Computed values

SrAuZnGa$_2$ in I$\bar{4}$m2, neutral H at an interstitial site, supercell size: 25 atoms, reference: pure elements
functional: MACE-MPA-0 (machine-learned potential)
formation energy E$_f$: 0.02 eV

CaRh6Ge3Sb in P-6m2, neutral B interstitial, 33-atom cell, from the pure elements
functional: HSE06
remark: doubtful: it includes the strain energy of another functional's geometry
formation energy E$_f$: 1.02 eV